{"compound": "alpha-Ga2O3", "space_group": "R-3c", "system": "(0001) surface, 6.7 Å film", "method": "PBE+D3", "electron affinity (EA) [eV]": 4.14, "measured": "Ga2O3 (β): electron affinity 4 eV (bulk)"}
{"compound": "wurtzite MgO(11-20) surface", "space_group": "P63mc", "system": "6.6 Å thick film", "method": "r²SCAN+D4", "electron affinity (EA) [eV]": 2.15, "measured": "MgO (Fm-3m): electron affinity 1 eV"}
{"compound": "hafnium sulfide (HfS2)", "space_group": "P63/mmc", "system": "atomically thin sheet, 4L", "method": "PBE+D3(BJ)", "electron affinity (EA) [eV]": 5.99}
{"compound": "Cs2SnI6", "space_group": "Fm-3m", "system": "(111) surface, 20.0 Å film", "method": "r²SCAN", "electron affinity (EA) [eV]": 5.39}
{"compound": "ordered Sc0.5Al0.5N", "system": "(11-20) surface slab, ~8 Å thick ({110} of the parent cubic lattice)", "method": "HSE", "electron affinity (EA) [eV]": 2.50}
{"compound": "BiSbI6", "space_group": "R3", "system": "atomically thin sheet, 1-layer slab", "method": "PBE+D3(BJ)", "electron affinity (EA) [eV]": 3.90}
{"compound": "ordered InSe0.5S0.5", "space_group": "Cm", "system": "atomically thin sheet, 1-layer slab", "method": "PBE+D3(BJ)", "remark": "doubtful", "electron affinity (EA) [eV]": 4.46}
{"compound": "SnGe2S3(11-20) surface", "space_group": "P3m1", "system": "7.7 Å thick film", "method": "HSE", "electron affinity (EA) [eV]": 3.67}